Relaxed structures from a DFT study of Mo at the Σ9 (114)[1-10] symmetric tilt grain boundary in fcc Rh

They can include metastable forms and reference structures, such as a clean host or a free molecule. Learned potentials proposed many of the starting structures, and made any amorphous part.

A periodic cell (MoRh215), relaxed in r2SCAN with the first 32 atoms held:
216
Lattice="10.7498 0 0 5.3749 11.4019 0 0 0 24.5042" pbc="T T T"
Rh 3.359 2.843 0.064
Rh 6.047 2.843 0.064
Rh 8.734 2.843 0.064
Rh 11.422 2.843 0.064
Rh 6.047 10.683 0.658
Rh 8.734 10.683 0.658
Rh 11.422 10.683 0.658
Rh 14.109 10.683 0.658
Rh 3.359 6.33 1.08
Rh 6.047 6.33 1.08
Rh 8.734 6.33 1.08
Rh 11.422 6.33 1.08
Rh 2.016 1.375 1.727
Rh 4.703 1.375 1.727
Rh 7.39 1.375 1.727
Rh 10.078 1.375 1.727
Rh 3.359 7.076 22.777
Rh 6.047 7.076 22.777
Rh 8.734 7.076 22.777
Rh 11.422 7.076 22.777
Rh 2.016 0.629 23.424
Rh 4.703 0.629 23.424
Rh 7.39 0.629 23.424
Rh 10.078 0.629 23.424
Rh 4.703 4.982 23.847
Rh 7.39 4.982 23.847
Rh 10.078 4.982 23.847
Rh 12.766 4.982 23.847
Rh 4.703 8.544 24.44
Rh 7.39 8.544 24.44
Rh 10.078 8.544 24.44
Rh 12.766 8.544 24.44
Rh 2.014 4.12 2.223
Rh 4.702 4.118 2.223
Rh 7.388 4.118 2.223
Rh 10.076 4.121 2.223
Rh 6.046 8.623 2.246
Rh 8.732 8.623 2.239
Rh 11.421 8.622 2.239
Rh 14.109 8.623 2.239
Rh 6.047 11.062 3.2
Rh 8.735 11.06 3.2
Rh 11.422 11.059 3.199
Rh 14.109 11.06 3.2
Rh 4.702 6.617 3.373
Rh 7.391 6.617 3.373
Rh 10.079 6.62 3.373
Rh 12.765 6.62 3.373
Rh 3.359 2.26 3.844
Rh 6.047 2.26 3.846
Rh 8.735 2.261 3.844
Rh 11.422 2.263 3.841
Rh 4.702 9.162 4.442
Rh 7.39 9.162 4.442
Rh 10.079 9.161 4.444
Rh 12.764 9.161 4.444
Rh 3.36 4.718 4.644
Rh 6.046 4.719 4.648
Rh 8.732 4.718 4.644
Rh 11.421 4.721 4.645
Rh 2.015 0.373 5.333
Rh 4.703 0.368 5.335
Rh 7.391 0.369 5.335
Rh 10.079 0.373 5.333
Rh 6.047 7.217 5.625
Rh 8.734 7.221 5.626
Rh 11.421 7.221 5.632
Rh 14.109 7.221 5.626
Rh 2.014 2.842 6.121
Rh 4.703 2.84 6.129
Rh 7.39 2.84 6.129
Rh 10.079 2.842 6.121
Rh 6.047 9.869 6.63
Rh 8.725 9.864 6.615
Rh 11.422 9.872 6.635
Rh 14.118 9.864 6.615
Rh 4.704 5.313 6.92
Rh 7.389 5.313 6.92
Rh 10.076 5.316 6.913
Rh 12.766 5.316 6.913
Rh 0.673 0.969 7.615
Rh 3.361 0.967 7.61
Rh 6.048 0.965 7.604
Rh 8.733 0.967 7.61
Rh 4.701 7.929 7.811
Rh 7.393 7.929 7.811
Rh 10.084 7.934 7.819
Rh 12.759 7.934 7.819
Rh 3.356 3.438 8.388
Rh 6.047 3.412 8.416
Rh 8.737 3.437 8.388
Rh 11.422 3.419 8.397
Rh 7.395 10.471 8.883
Rh 10.089 10.49 8.911
Rh 12.754 10.49 8.911
Rh 15.448 10.471 8.883
Rh 3.358 6.029 9.044
Rh 6.046 6.025 9.049
Rh 8.735 6.029 9.044
Rh 11.421 6.001 9.034
Rh 2.018 1.566 10.035
Rh 10.076 1.566 10.035
Rh 6.047 8.467 10.013
Rh 8.739 8.463 10.013
Rh 11.422 8.502 10.039
Rh 14.106 8.463 10.013
Rh 4.706 1.542 10.091
Rh 7.389 1.542 10.092
Rh 4.702 4.304 10.514
Rh 7.392 4.304 10.514
Rh 10.079 4.31 10.515
Rh 12.764 4.31 10.515
Rh 6.047 10.747 11.184
Rh 8.743 10.747 11.183
Rh 14.1 10.746 11.184
Mo 11.421 10.777 11.201
Rh 3.361 6.4 11.574
Rh 6.047 6.405 11.583
Rh 8.732 6.4 11.575
Rh 11.421 6.402 11.578
Rh 3.356 2.877 12.204
Rh 6.046 2.874 12.206
Rh 8.736 2.877 12.205
Rh 11.421 2.87 12.197
Rh 4.704 8.536 12.326
Rh 7.388 8.537 12.326
Rh 10.078 8.536 12.328
Rh 12.764 8.535 12.328
Rh 2.009 0.73 12.896
Rh 4.679 0.73 12.898
Rh 7.413 0.73 12.897
Rh 10.082 0.73 12.896
Rh 4.704 5.093 13.344
Rh 7.39 5.093 13.344
Rh 10.077 5.093 13.342
Rh 12.766 5.093 13.342
Rh 11.421 10.073 13.935
Rh 6.046 10.039 13.967
Rh 8.735 10.037 13.969
Rh 14.107 10.037 13.969
Rh 2.016 2.792 14.496
Rh 4.708 2.801 14.506
Rh 7.386 2.801 14.506
Rh 10.077 2.792 14.496
Rh 6.048 7.296 14.485
Rh 8.735 7.288 14.502
Rh 11.422 7.306 14.478
Rh 14.11 7.288 14.504
Rh 2.016 0.351 15.442
Rh 4.704 0.354 15.449
Rh 7.389 0.354 15.449
Rh 10.077 0.351 15.443
Rh 3.359 4.791 15.633
Rh 6.047 4.808 15.641
Rh 8.735 4.791 15.633
Rh 11.422 4.792 15.631
Rh 4.703 9.147 16.092
Rh 7.392 9.146 16.092
Rh 10.08 9.145 16.086
Rh 12.765 9.145 16.087
Rh 3.358 2.243 16.697
Rh 6.047 2.244 16.7
Rh 8.735 2.243 16.698
Rh 11.421 2.243 16.698
Rh 4.702 6.688 16.911
Rh 7.39 6.687 16.911
Rh 10.078 6.688 16.907
Rh 12.763 6.688 16.907
Rh 6.046 11.032 17.574
Rh 8.734 11.029 17.575
Rh 11.421 11.028 17.58
Rh 14.108 11.029 17.575
Rh 2.015 4.184 17.882
Rh 4.702 4.185 17.883
Rh 7.392 4.184 17.883
Rh 10.079 4.184 17.882
Rh 6.047 8.562 18.378
Rh 8.733 8.559 18.379
Rh 11.421 8.56 18.377
Rh 14.11 8.559 18.379
Rh 2.015 1.527 18.88
Rh 4.702 1.527 18.88
Rh 7.39 1.527 18.88
Rh 10.077 1.527 18.88
Rh 3.358 6.086 19.181
Rh 6.047 6.086 19.18
Rh 8.735 6.086 19.181
Rh 11.422 6.087 19.179
Rh 7.39 10.432 19.851
Rh 10.078 10.431 19.853
Rh 12.766 10.431 19.852
Rh 15.453 10.432 19.851
Rh 3.358 3.467 20.063
Rh 6.046 3.468 20.062
Rh 8.734 3.467 20.063
Rh 11.421 3.467 20.062
Rh 4.701 7.973 20.659
Rh 7.39 7.973 20.659
Rh 10.077 7.972 20.661
Rh 12.764 7.972 20.661
Rh 0.671 0.922 21.133
Rh 3.358 0.922 21.132
Rh 6.046 0.923 21.132
Rh 8.734 0.922 21.132
Rh 4.702 5.363 21.308
Rh 7.391 5.363 21.308
Rh 10.078 5.363 21.309
Rh 12.764 5.363 21.309
Rh 2.015 2.925 22.266
Rh 4.702 2.925 22.265
Rh 7.39 2.925 22.265
Rh 10.078 2.925 22.266
Rh 6.046 9.822 22.282
Rh 8.734 9.825 22.278
Rh 11.42 9.824 22.282
Rh 14.108 9.825 22.279

A periodic cell (MoRh215), relaxed in r2SCAN with the first 32 atoms held:
216
Lattice="10.7498 0 0 5.3749 11.4019 0 0 0 24.5042" pbc="T T T"
Rh 3.359 2.843 0.064
Rh 6.047 2.843 0.064
Rh 8.734 2.843 0.064
Rh 11.422 2.843 0.064
Rh 6.047 10.683 0.658
Rh 8.734 10.683 0.658
Rh 11.422 10.683 0.658
Rh 14.109 10.683 0.658
Rh 3.359 6.33 1.08
Rh 6.047 6.33 1.08
Rh 8.734 6.33 1.08
Rh 11.422 6.33 1.08
Rh 2.016 1.375 1.727
Rh 4.703 1.375 1.727
Rh 7.39 1.375 1.727
Rh 10.078 1.375 1.727
Rh 3.359 7.076 22.777
Rh 6.047 7.076 22.777
Rh 8.734 7.076 22.777
Rh 11.422 7.076 22.777
Rh 2.016 0.629 23.424
Rh 4.703 0.629 23.424
Rh 7.39 0.629 23.424
Rh 10.078 0.629 23.424
Rh 4.703 4.982 23.847
Rh 7.39 4.982 23.847
Rh 10.078 4.982 23.847
Rh 12.766 4.982 23.847
Rh 4.703 8.544 24.44
Rh 7.39 8.544 24.44
Rh 10.078 8.544 24.44
Rh 12.766 8.544 24.44
Rh 2.014 4.119 2.225
Rh 4.702 4.121 2.227
Rh 7.389 4.123 2.218
Rh 10.076 4.121 2.228
Rh 6.046 8.623 2.24
Rh 8.733 8.623 2.24
Rh 11.42 8.623 2.239
Rh 14.108 8.622 2.24
Rh 6.048 11.061 3.197
Rh 8.733 11.061 3.197
Rh 11.42 11.061 3.193
Rh 14.111 11.062 3.193
Rh 4.702 6.62 3.373
Rh 7.39 6.621 3.372
Rh 10.079 6.62 3.373
Rh 12.765 6.62 3.374
Rh 3.36 2.264 3.849
Rh 6.048 2.268 3.844
Rh 8.733 2.269 3.844
Rh 11.421 2.264 3.849
Rh 4.703 9.167 4.444
Rh 7.39 9.164 4.449
Rh 10.077 9.167 4.443
Rh 12.765 9.166 4.442
Rh 6.046 4.723 4.649
Rh 8.733 4.724 4.649
Rh 3.359 4.723 4.655
Rh 11.42 4.723 4.655
Rh 2.016 0.378 5.333
Rh 4.712 0.376 5.313
Rh 7.391 0.378 5.326
Rh 10.07 0.377 5.313
Rh 6.047 7.227 5.622
Rh 8.734 7.227 5.622
Rh 11.423 7.226 5.626
Rh 14.108 7.226 5.626
Rh 2.015 2.849 6.129
Rh 4.7 2.847 6.138
Rh 10.08 2.847 6.138
Rh 7.39 2.85 6.132
Rh 6.049 9.882 6.632
Rh 8.732 9.882 6.632
Rh 11.422 9.878 6.626
Rh 14.109 9.878 6.626
Rh 4.711 5.336 6.914
Rh 7.39 5.322 6.921
Rh 10.069 5.336 6.914
Rh 12.765 5.318 6.927
Rh 0.678 0.976 7.62
Rh 3.354 0.976 7.62
Rh 6.047 0.977 7.599
Rh 8.736 0.976 7.599
Rh 4.705 7.94 7.811
Rh 7.391 7.923 7.804
Rh 10.076 7.94 7.811
Rh 12.766 7.935 7.813
Rh 3.353 3.422 8.42
Rh 6.044 3.436 8.409
Rh 8.736 3.436 8.409
Rh 11.427 3.422 8.421
Rh 7.391 10.504 8.893
Rh 10.084 10.475 8.876
Rh 12.765 10.487 8.884
Rh 15.446 10.475 8.876
Rh 3.361 6.037 9.05
Rh 6.047 6.04 9.055
Rh 8.734 6.04 9.054
Rh 11.419 6.038 9.051
Mo 2.016 1.593 10.029
Rh 4.643 1.576 10.027
Rh 7.391 1.577 10.041
Rh 10.139 1.577 10.028
Rh 6.048 8.484 10.016
Rh 8.734 8.484 10.016
Rh 11.421 8.476 10.019
Rh 14.112 8.476 10.019
Rh 4.705 4.329 10.533
Rh 7.39 4.317 10.523
Rh 10.076 4.329 10.533
Rh 12.765 4.311 10.505
Rh 6.044 10.795 11.159
Rh 8.736 10.795 11.159
Rh 11.42 10.766 11.18
Rh 14.111 10.766 11.18
Rh 3.359 6.407 11.594
Rh 6.051 6.418 11.594
Rh 8.729 6.418 11.594
Rh 11.421 6.407 11.594
Rh 3.353 2.856 12.182
Rh 6.047 2.86 12.195
Rh 8.732 2.86 12.195
Rh 11.426 2.856 12.182
Rh 4.695 8.533 12.332
Rh 10.084 8.533 12.331
Rh 12.764 8.547 12.322
Rh 7.39 8.561 12.314
Rh 2.015 0.713 12.894
Rh 4.705 0.719 12.915
Rh 7.39 0.719 12.909
Rh 10.074 0.718 12.915
Rh 4.708 5.078 13.338
Rh 7.39 5.078 13.338
Rh 10.072 5.079 13.337
Rh 12.765 5.06 13.325
Rh 6.045 10.034 13.969
Rh 8.734 10.034 13.968
Rh 11.42 10.028 13.978
Rh 14.108 10.028 13.978
Rh 2.015 2.772 14.493
Rh 4.706 2.779 14.498
Rh 7.39 2.779 14.495
Rh 10.075 2.779 14.498
Rh 6.048 7.286 14.486
Rh 8.733 7.286 14.486
Rh 11.422 7.277 14.484
Rh 14.109 7.277 14.484
Rh 2.015 0.338 15.462
Rh 4.703 0.34 15.452
Rh 7.39 0.341 15.45
Rh 10.078 0.34 15.451
Rh 3.358 4.778 15.626
Rh 6.048 4.781 15.629
Rh 8.733 4.781 15.629
Rh 11.423 4.778 15.626
Rh 4.704 9.136 16.097
Rh 7.391 9.135 16.089
Rh 10.078 9.136 16.097
Rh 12.766 9.135 16.094
Rh 3.358 2.236 16.696
Rh 6.047 2.236 16.7
Rh 8.734 2.236 16.7
Rh 11.423 2.236 16.696
Rh 4.701 6.676 16.904
Rh 7.389 6.677 16.905
Rh 10.077 6.676 16.904
Rh 12.764 6.676 16.9
Rh 6.045 11.022 17.583
Rh 8.735 11.022 17.583
Rh 11.421 11.023 17.58
Rh 14.108 11.023 17.58
Rh 2.016 4.177 17.88
Rh 4.703 4.177 17.88
Rh 7.391 4.178 17.881
Rh 10.078 4.177 17.88
Rh 6.047 8.55 18.378
Rh 8.734 8.55 18.378
Rh 11.421 8.551 18.379
Rh 14.109 8.551 18.379
Rh 2.015 1.522 18.88
Rh 4.702 1.522 18.881
Rh 7.39 1.525 18.878
Rh 10.077 1.522 18.881
Rh 3.359 6.079 19.177
Rh 6.046 6.08 19.179
Rh 8.735 6.079 19.179
Rh 11.422 6.079 19.177
Rh 7.391 10.425 19.855
Rh 10.078 10.425 19.853
Rh 12.766 10.426 19.854
Rh 15.453 10.425 19.853
Rh 3.359 3.464 20.062
Rh 6.045 3.464 20.062
Rh 8.734 3.464 20.062
Rh 11.421 3.464 20.062
Rh 4.702 7.968 20.66
Rh 7.389 7.967 20.66
Rh 10.076 7.967 20.66
Rh 12.764 7.967 20.659
Rh 0.671 0.919 21.132
Rh 3.359 0.919 21.132
Rh 6.046 0.918 21.132
Rh 8.733 0.919 21.132
Rh 4.702 5.361 21.308
Rh 7.39 5.36 21.308
Rh 10.077 5.361 21.308
Rh 12.765 5.361 21.307
Rh 2.015 2.923 22.265
Rh 4.702 2.923 22.265
Rh 7.39 2.923 22.265
Rh 10.077 2.923 22.265
Rh 6.046 9.822 22.281
Rh 8.733 9.822 22.281
Rh 11.421 9.822 22.281
Rh 14.108 9.822 22.281

A periodic cell (MoRh215), relaxed in r2SCAN with the first 32 atoms held:
216
Lattice="10.7498 0 0 5.3749 11.4019 0 0 0 24.5042" pbc="T T T"
Rh 3.359 2.843 0.064
Rh 6.047 2.843 0.064
Rh 8.734 2.843 0.064
Rh 11.422 2.843 0.064
Rh 6.047 10.683 0.658
Rh 8.734 10.683 0.658
Rh 11.422 10.683 0.658
Rh 14.109 10.683 0.658
Rh 3.359 6.33 1.08
Rh 6.047 6.33 1.08
Rh 8.734 6.33 1.08
Rh 11.422 6.33 1.08
Rh 2.016 1.375 1.727
Rh 4.703 1.375 1.727
Rh 7.39 1.375 1.727
Rh 10.078 1.375 1.727
Rh 3.359 7.076 22.777
Rh 6.047 7.076 22.777
Rh 8.734 7.076 22.777
Rh 11.422 7.076 22.777
Rh 2.016 0.629 23.424
Rh 4.703 0.629 23.424
Rh 7.39 0.629 23.424
Rh 10.078 0.629 23.424
Rh 4.703 4.982 23.847
Rh 7.39 4.982 23.847
Rh 10.078 4.982 23.847
Rh 12.766 4.982 23.847
Rh 4.703 8.544 24.44
Rh 7.39 8.544 24.44
Rh 10.078 8.544 24.44
Rh 12.766 8.544 24.44
Rh 2.014 4.125 2.221
Rh 4.703 4.123 2.221
Rh 7.389 4.121 2.225
Rh 10.076 4.123 2.22
Rh 6.046 8.626 2.238
Rh 8.733 8.626 2.238
Rh 11.422 8.625 2.239
Rh 14.106 8.625 2.24
Rh 6.047 11.063 3.2
Rh 8.735 11.063 3.2
Rh 11.423 11.062 3.202
Rh 14.108 11.061 3.202
Rh 4.701 6.622 3.373
Rh 7.39 6.622 3.372
Rh 10.08 6.622 3.372
Rh 12.765 6.62 3.378
Rh 3.358 2.266 3.84
Rh 6.047 2.266 3.847
Rh 8.734 2.266 3.847
Rh 11.423 2.266 3.84
Rh 4.712 9.159 4.43
Rh 7.39 9.165 4.446
Rh 10.068 9.159 4.43
Rh 12.765 9.166 4.449
Rh 3.359 4.726 4.647
Rh 6.048 4.728 4.648
Rh 8.732 4.728 4.648
Rh 11.42 4.726 4.647
Rh 2.016 0.378 5.333
Rh 4.708 0.382 5.334
Rh 7.391 0.381 5.33
Rh 10.074 0.382 5.334
Rh 6.046 7.226 5.627
Rh 8.735 7.226 5.627
Rh 11.424 7.228 5.63
Rh 14.107 7.228 5.63
Rh 2.015 2.844 6.122
Rh 7.39 2.849 6.131
Rh 4.694 2.868 6.105
Rh 10.086 2.868 6.105
Rh 6.043 9.883 6.628
Rh 8.738 9.883 6.628
Rh 11.435 9.889 6.641
Rh 14.096 9.889 6.641
Rh 4.703 5.326 6.924
Rh 7.39 5.321 6.927
Rh 10.078 5.326 6.924
Rh 12.765 5.305 6.919
Rh 0.667 0.973 7.602
Rh 3.366 0.973 7.601
Rh 6.062 0.965 7.629
Rh 8.721 0.965 7.628
Rh 4.702 7.938 7.806
Rh 7.391 7.945 7.81
Rh 10.079 7.939 7.806
Rh 12.766 7.945 7.817
Rh 3.363 3.427 8.404
Rh 6.047 3.437 8.407
Rh 8.734 3.437 8.407
Rh 11.418 3.427 8.404
Rh 7.39 10.48 8.883
Rh 10.098 10.479 8.886
Mo 12.765 10.486 8.918
Rh 15.433 10.479 8.886
Rh 3.356 6.033 9.049
Rh 11.424 6.033 9.049
Rh 6.044 6.046 9.055
Rh 8.736 6.046 9.055
Rh 7.391 1.535 10.008
Rh 2.016 1.563 10.018
Rh 4.701 1.588 10.03
Rh 10.082 1.588 10.03
Rh 6.05 8.481 10.012
Rh 8.733 8.48 10.013
Rh 11.41 8.471 10.003
Rh 14.122 8.47 10.003
Rh 4.706 4.325 10.524
Rh 7.39 4.344 10.533
Rh 10.075 4.325 10.524
Rh 12.765 4.317 10.52
Rh 11.424 10.745 11.186
Rh 14.105 10.744 11.186
Rh 6.046 10.771 11.178
Rh 8.734 10.771 11.178
Rh 3.354 6.402 11.596
Rh 6.043 6.42 11.596
Rh 8.737 6.419 11.596
Rh 11.426 6.401 11.596
Rh 3.359 2.86 12.189
Rh 6.052 2.852 12.182
Rh 8.728 2.852 12.182
Rh 11.42 2.861 12.189
Rh 4.696 8.549 12.317
Rh 10.083 8.549 12.317
Rh 12.764 8.545 12.317
Rh 7.389 8.556 12.316
Rh 2.014 0.723 12.911
Rh 4.7 0.728 12.911
Rh 7.39 0.714 12.916
Rh 10.079 0.728 12.911
Rh 4.703 5.075 13.335
Rh 7.39 5.07 13.33
Rh 10.077 5.075 13.335
Rh 12.765 5.074 13.351
Rh 6.045 10.03 13.974
Rh 8.734 10.03 13.974
Rh 11.421 10.024 13.979
Rh 14.108 10.024 13.978
Rh 2.015 2.778 14.493
Rh 4.704 2.783 14.495
Rh 7.39 2.779 14.491
Rh 10.077 2.783 14.495
Rh 6.048 7.282 14.477
Rh 8.733 7.282 14.477
Rh 11.421 7.281 14.48
Rh 14.11 7.281 14.481
Rh 2.015 0.339 15.449
Rh 4.704 0.341 15.448
Rh 10.077 0.34 15.448
Rh 7.39 0.337 15.452
Rh 3.359 4.781 15.629
Rh 6.047 4.78 15.627
Rh 8.734 4.78 15.627
Rh 11.422 4.781 15.63
Rh 4.705 9.136 16.094
Rh 7.391 9.134 16.094
Rh 10.077 9.136 16.095
Rh 12.766 9.132 16.103
Rh 3.36 2.236 16.696
Rh 6.047 2.236 16.696
Rh 8.733 2.236 16.697
Rh 11.421 2.236 16.696
Rh 4.703 6.678 16.904
Rh 7.389 6.677 16.903
Rh 10.075 6.678 16.903
Rh 12.764 6.677 16.907
Rh 6.046 11.023 17.579
Rh 8.733 11.023 17.579
Rh 11.42 11.023 17.579
Rh 14.109 11.023 17.579
Rh 2.015 4.177 17.881
Rh 4.704 4.178 17.879
Rh 7.391 4.178 17.879
Rh 10.077 4.178 17.879
Rh 6.047 8.552 18.378
Rh 8.733 8.552 18.378
Rh 11.42 8.552 18.379
Rh 14.109 8.552 18.379
Rh 2.015 1.523 18.878
Rh 4.702 1.523 18.879
Rh 7.39 1.522 18.879
Rh 10.077 1.523 18.879
Rh 3.36 6.08 19.178
Rh 6.047 6.08 19.178
Rh 8.734 6.08 19.178
Rh 11.421 6.08 19.178
Rh 7.391 10.426 19.853
Rh 10.078 10.426 19.854
Rh 12.766 10.426 19.854
Rh 15.453 10.426 19.854
Rh 3.359 3.464 20.061
Rh 6.047 3.463 20.062
Rh 8.733 3.463 20.062
Rh 11.421 3.464 20.061
Rh 4.701 7.968 20.66
Rh 7.389 7.969 20.661
Rh 10.076 7.968 20.66
Rh 12.764 7.969 20.661
Rh 0.671 0.92 21.131
Rh 3.358 0.92 21.131
Rh 6.046 0.919 21.131
Rh 8.733 0.919 21.131
Rh 4.703 5.361 21.307
Rh 7.39 5.361 21.308
Rh 10.077 5.361 21.307
Rh 12.765 5.361 21.307
Rh 2.015 2.923 22.265
Rh 4.702 2.923 22.265
Rh 7.39 2.923 22.265
Rh 10.077 2.923 22.265
Rh 6.045 9.823 22.281
Rh 8.734 9.823 22.281
Rh 11.42 9.822 22.282
Rh 14.108 9.822 22.281

A periodic cell (MoRh215), relaxed in r2SCAN with the first 32 atoms held:
216
Lattice="10.7498 0 0 5.3749 11.4019 0 0 0 24.5042" pbc="T T T"
Rh 3.359 2.843 0.064
Rh 6.047 2.843 0.064
Rh 8.734 2.843 0.064
Rh 11.422 2.843 0.064
Rh 6.047 10.683 0.658
Rh 8.734 10.683 0.658
Rh 11.422 10.683 0.658
Rh 14.109 10.683 0.658
Rh 3.359 6.33 1.08
Rh 6.047 6.33 1.08
Rh 8.734 6.33 1.08
Rh 11.422 6.33 1.08
Rh 2.016 1.375 1.727
Rh 4.703 1.375 1.727
Rh 7.39 1.375 1.727
Rh 10.078 1.375 1.727
Rh 3.359 7.076 22.777
Rh 6.047 7.076 22.777
Rh 8.734 7.076 22.777
Rh 11.422 7.076 22.777
Rh 2.016 0.629 23.424
Rh 4.703 0.629 23.424
Rh 7.39 0.629 23.424
Rh 10.078 0.629 23.424
Rh 4.703 4.982 23.847
Rh 7.39 4.982 23.847
Rh 10.078 4.982 23.847
Rh 12.766 4.982 23.847
Rh 4.703 8.544 24.44
Rh 7.39 8.544 24.44
Rh 10.078 8.544 24.44
Rh 12.766 8.544 24.44
Rh 2.014 4.122 2.225
Rh 4.702 4.122 2.224
Rh 7.39 4.122 2.224
Rh 10.077 4.122 2.224
Rh 6.046 8.624 2.241
Rh 8.733 8.624 2.24
Rh 11.42 8.625 2.24
Rh 14.108 8.624 2.24
Rh 6.047 11.061 3.198
Rh 8.733 11.062 3.198
Rh 11.422 11.063 3.2
Rh 14.111 11.062 3.198
Rh 4.702 6.622 3.373
Rh 7.391 6.622 3.373
Rh 10.078 6.622 3.373
Rh 12.765 6.621 3.373
Rh 3.36 2.268 3.842
Rh 6.047 2.269 3.842
Rh 8.734 2.268 3.842
Rh 11.422 2.267 3.844
Rh 4.703 9.166 4.445
Rh 7.389 9.166 4.446
Rh 10.077 9.165 4.444
Rh 12.765 9.165 4.444
Rh 6.046 4.726 4.649
Rh 3.359 4.725 4.651
Rh 8.734 4.725 4.651
Rh 11.421 4.726 4.653
Rh 2.014 0.379 5.328
Rh 4.705 0.379 5.325
Rh 7.389 0.379 5.325
Rh 10.08 0.379 5.328
Rh 6.047 7.222 5.625
Rh 8.735 7.223 5.626
Rh 11.422 7.224 5.627
Rh 14.109 7.224 5.626
Rh 2.016 2.849 6.129
Rh 10.078 2.849 6.129
Rh 4.704 2.852 6.126
Rh 7.39 2.851 6.126
Rh 6.047 9.876 6.635
Rh 8.732 9.88 6.627
Rh 11.421 9.881 6.628
Rh 14.111 9.881 6.627
Rh 4.705 5.32 6.925
Rh 7.389 5.32 6.925
Rh 10.075 5.321 6.928
Rh 12.767 5.321 6.928
Rh 0.673 0.979 7.611
Rh 3.363 0.976 7.584
Rh 6.047 0.978 7.598
Rh 8.732 0.976 7.584
Rh 4.704 7.939 7.807
Rh 7.39 7.939 7.807
Rh 10.079 7.941 7.809
Rh 12.765 7.941 7.809
Rh 3.36 3.432 8.412
Rh 6.047 3.43 8.417
Rh 8.734 3.432 8.412
Rh 11.422 3.437 8.403
Rh 7.391 10.493 8.885
Rh 10.076 10.489 8.88
Rh 12.767 10.489 8.879
Rh 15.452 10.493 8.885
Rh 3.37 6.055 9.045
Rh 8.723 6.055 9.045
Rh 6.047 6.035 9.055
Rh 11.421 6.044 9.052
Rh 4.703 1.58 10.032
Rh 7.393 1.58 10.031
Rh 6.048 8.473 10.01
Rh 8.736 8.482 10.012
Rh 11.423 8.489 10.009
Rh 14.109 8.482 10.012
Rh 2.015 1.584 10.086
Rh 10.08 1.585 10.084
Rh 4.694 4.321 10.532
Rh 7.4 4.321 10.532
Rh 10.095 4.311 10.532
Rh 12.75 4.311 10.532
Rh 6.047 10.748 11.175
Rh 8.739 10.764 11.185
Rh 11.422 10.785 11.174
Rh 14.104 10.765 11.185
Rh 3.36 6.421 11.589
Rh 6.046 6.414 11.592
Rh 8.733 6.421 11.589
Rh 11.421 6.431 11.58
Rh 3.344 2.861 12.2
Rh 6.046 2.86 12.194
Rh 8.748 2.86 12.199
Mo 11.421 2.857 12.188
Rh 4.701 8.554 12.321
Rh 7.391 8.554 12.321
Rh 10.076 8.556 12.317
Rh 12.766 8.556 12.317
Rh 1.997 0.728 12.895
Rh 4.695 0.723 12.912
Rh 7.397 0.723 12.912
Rh 10.095 0.727 12.894
Rh 4.7 5.072 13.331
Rh 7.394 5.072 13.331
Rh 10.088 5.051 13.304
Rh 12.754 5.052 13.305
Rh 6.046 10.028 13.973
Rh 8.749 10.007 13.996
Rh 11.421 10.026 13.98
Rh 14.093 10.007 13.996
Rh 11.422 7.264 14.447
Rh 1.998 2.786 14.49
Rh 4.697 2.78 14.496
Rh 7.397 2.78 14.496
Rh 10.095 2.785 14.49
Rh 6.048 7.275 14.464
Rh 8.726 7.308 14.511
Rh 14.12 7.308 14.511
Rh 2.018 0.342 15.441
Rh 4.702 0.343 15.446
Rh 7.392 0.343 15.446
Rh 10.075 0.342 15.441
Rh 3.354 4.782 15.616
Rh 6.047 4.781 15.618
Rh 8.74 4.782 15.615
Rh 11.422 4.79 15.621
Rh 4.706 9.141 16.101
Rh 7.389 9.141 16.101
Rh 10.081 9.135 16.105
Rh 12.763 9.135 16.104
Rh 3.371 2.225 16.717
Rh 6.047 2.236 16.697
Rh 8.722 2.225 16.717
Rh 11.422 2.237 16.695
Rh 4.703 6.678 16.901
Rh 7.389 6.678 16.901
Rh 10.075 6.676 16.903
Rh 12.766 6.677 16.903
Rh 6.046 11.023 17.573
Rh 8.732 11.024 17.579
Rh 11.421 11.024 17.579
Rh 14.11 11.023 17.579
Rh 2.017 4.178 17.873
Rh 4.703 4.182 17.873
Rh 7.391 4.182 17.873
Rh 10.077 4.178 17.873
Rh 6.047 8.553 18.381
Rh 8.734 8.551 18.383
Rh 11.421 8.551 18.376
Rh 14.109 8.551 18.383
Rh 2.013 1.521 18.881
Rh 4.701 1.522 18.884
Rh 7.391 1.522 18.884
Rh 10.079 1.521 18.881
Rh 3.36 6.078 19.177
Rh 6.047 6.081 19.177
Rh 8.734 6.078 19.177
Rh 11.422 6.078 19.177
Rh 7.39 10.425 19.853
Rh 10.078 10.424 19.855
Rh 12.766 10.424 19.855
Rh 15.454 10.426 19.853
Rh 3.359 3.466 20.059
Rh 6.046 3.467 20.059
Rh 8.734 3.466 20.059
Rh 11.421 3.464 20.058
Rh 4.702 7.968 20.662
Rh 7.389 7.969 20.662
Rh 10.077 7.966 20.66
Rh 12.764 7.966 20.661
Rh 0.671 0.919 21.132
Rh 3.359 0.918 21.134
Rh 6.046 0.921 21.124
Rh 8.733 0.919 21.134
Rh 4.703 5.361 21.307
Rh 7.39 5.361 21.307
Rh 10.077 5.361 21.307
Rh 12.765 5.361 21.307
Rh 2.015 2.923 22.264
Rh 4.703 2.924 22.264
Rh 7.39 2.924 22.264
Rh 10.077 2.923 22.264
Rh 6.046 9.824 22.281
Rh 8.733 9.82 22.282
Rh 11.421 9.824 22.278
Rh 14.108 9.82 22.281
